compound & symmetry & case & method & remark & result & expt. \\
\hline
tetragonal ordered Ba$_{0.5}$Sr$_{0.5}$ZrO$_{3}$ & I-42m & N-for-O substitution (site 1 of 2), 16.7% N doping & AM05 & - & calculated largest gap near E$_{F}$ 2.047 eV; calculated gap between the highest occupied and lowest unoccupied levels 0.000 eV & - \\
In3GaSb4 & P-43m & neutral Sb vacancy, 32-atom cell & DFT-PBEsol & - & calculated largest gap near E$_{F}$ 0.226 eV; calculated gap between the highest occupied and lowest unoccupied levels 0.000 eV & - \\
Pt$_{3}$SSe$_{5}$ & - & 2D form & HSEsol & - & calculated largest gap near E$_{F}$ 2.161 eV; calculated gap between the highest occupied and lowest unoccupied levels 2.161 eV & - \\
WO3 & P4/nmm & Nb substituting for W, 25% Nb & TPSS & doubtful & calculated largest gap near E$_{F}$ 1.045 eV & undoped WO3 (P21/c): band gap = 2.8 eV (approximate) \\
trigonal GaAlBAs$_{3}$ & P3m1 & Zn-for-Ga substitution, 1 in every 9 substituted & r2SCAN+D4 & - & calculated largest gap near E$_{F}$ 0.518 eV; calculated gap between the highest occupied and lowest unoccupied levels 0.000 eV & - \\
MoSe2 & - & sheet & PBE0@PBE & - & calculated largest gap near E$_{F}$ 2.742 eV; calculated gap between the highest occupied and lowest unoccupied levels 2.742 eV & - \\
triclinic ordered Hf$_{0.5}$Zr$_{0.5}$Cl$_{4}$ & P1 & Te-for-Cl substitution (site 4 of 4), 1 in every 24 substituted & DFT-PBEsol & - & calculated largest gap near E$_{F}$ 1.386 eV; calculated gap between the highest occupied and lowest unoccupied levels 0.792 eV & - \\
Ge3Si3N8 & Imm2 & - & PBE0 & - & calculated largest gap near E$_{F}$ 4.233 eV; calculated gap between the highest occupied and lowest unoccupied levels 4.233 eV & - \\
orthorhombic BaSi$_{2}$ & Pnma & neutral missing Si atom (site 3 of 3), cell size N$_{atoms}$ = 24 & DFT-HSE06 & doubtful & calculated largest gap near E$_{F}$ 0.714 eV & undoped BaSi2 (orthorhombic BaSi2 type, Pnma): band gap = 1.3 eV (300 K, indirect) \\
monoclinic Ge$_{2}$SiN$_{4}$ & Pm & neutral Si-on-Ge antisite defect (site 2 of 4), cell size N$_{atoms}$ = 28 & HSE06@PBE & - & calculated largest gap near E$_{F}$ 4.465 eV; calculated gap between the highest occupied and lowest unoccupied levels 4.465 eV & - \\
rhombohedral ZnFe$_{2}$HfO$_{6}$ & R3 & N-for-O substitution (site 2 of 2), 1 in every 24 substituted & PBE0 & - & calculated largest gap near E$_{F}$ 2.573 eV; calculated gap between the highest occupied and lowest unoccupied levels 2.573 eV; cell spin magnetic moment 1 μ_B; largest local spin magnetic moment μ$_{spin}$ 3.966 μ_B & - \\
monoclinic GeTe & Cm & (11-20) biaxial strain, ε$_{∥}$ = -1.5% & PBE0@PBE & - & calculated largest gap near E$_{F}$ 0.952 eV; calculated gap between the highest occupied and lowest unoccupied levels 0.952 eV & unstrained GeTe (R3m): optical gap = 0.5 eV \\